First-principles data

- cubic Sc2O3 [Ia-3], Ge migration by the vacancy mechanism, path: the lowest for long-range travel, on Sc's site, paired with a vacancy of Sc, charge -2: HSE06 hybrid DFT (remark: a rival form or path lies close; not checked against measurements) minimum eigenvalue of ΔP_ij = P_ij(saddle) − ⟨P_ij(ground state)⟩, averaged over orientations, P being the elastic dipole tensor (positive for expansion) -12.2 eV, second-largest eigenvalue of the migration dipole tensor P_sad − ⟨P_gs⟩, ground state averaged over its orientations, positive sign for dilation -3.1 eV, max. principal value of the migration dipole tensor, transition state minus orientational average of the ground state (> 0 for expansion) 6.6 eV
- wurtzite beryllium monoxide [P63mc, hexagonal], interstitial antimony (Sb_{i}) diffusion, path: the lowest for long-range travel within one plane, charge -1: HSE06 hybrid DFT (remark: a rival form or path lies close; not checked against measurements) minimum eigenvalue of ΔP_ij = P_ij(saddle) − ⟨P_ij(ground state)⟩, averaged over orientations, P being the elastic dipole tensor (positive for expansion) -12.3 eV, second-largest eigenvalue of the migration dipole tensor P_sad − ⟨P_gs⟩, ground state averaged over its orientations, positive sign for dilation -4.7 eV, max. principal value of the migration dipole tensor, transition state minus orientational average of the ground state (> 0 for expansion) 24.3 eV
- rhombohedral lanthanum aluminium oxide [R-3c, rhombohedral], interstitial helium (He_{i}) diffusion, path: the lowest for long-range travel, charge 0: HSE06 hybrid DFT (remark: rough, as the host's stress is far from linear; depends on the cell's size; not checked against measurements) minimum eigenvalue of ΔP_ij = P_ij(saddle) − ⟨P_ij(ground state)⟩, averaged over orientations, P being the elastic dipole tensor (positive for expansion) -6.5 eV, second-largest eigenvalue of the migration dipole tensor P_sad − ⟨P_gs⟩, ground state averaged over its orientations, positive sign for dilation -2.6 eV, max. principal value of the migration dipole tensor, transition state minus orientational average of the ground state (> 0 for expansion) 15.6 eV
- sinoite (disilicon dinitride oxide), interstitial palladium (Pd_{i}) diffusion, path: the lowest for long-range travel along one line, charge 0: r2SCAN meta-GGA (remark: not checked against measurements) minimum eigenvalue of ΔP_ij = P_ij(saddle) − ⟨P_ij(ground state)⟩, averaged over orientations, P being the elastic dipole tensor (positive for expansion) 0.2 eV, second-largest eigenvalue of the migration dipole tensor P_sad − ⟨P_gs⟩, ground state averaged over its orientations, positive sign for dilation 3.8 eV, max. principal value of the migration dipole tensor, transition state minus orientational average of the ground state (> 0 for expansion) 6.5 eV
- aluminium arsenide, interstitial germanium (Ge_{i}) diffusion, path: the lowest for long-range travel, charge +2: DFT (PBEsol) (remark: not checked against measurements) minimum eigenvalue of ΔP_ij = P_ij(saddle) − ⟨P_ij(ground state)⟩, averaged over orientations, P being the elastic dipole tensor (positive for expansion) -3.4 eV, second-largest eigenvalue of the migration dipole tensor P_sad − ⟨P_gs⟩, ground state averaged over its orientations, positive sign for dilation 6.5 eV, max. principal value of the migration dipole tensor, transition state minus orientational average of the ground state (> 0 for expansion) 6.5 eV